DFT results

## monoclinic HfO2 [P21/c], N on O's site, on the O site with 3 Hf neighbours at a mean 2.08 Å, net spin 0 μB at charge +5 and 1 μB at charge +4
HSE results
remark: it has rearranged away from the named sites; an unsure charge correction
mass-weighted displacement ΔQ between the charge states (+5/+4): 2.82 amu^½ Å
largest displacement of an atom between the charge states (+5/+4): 0.25 Å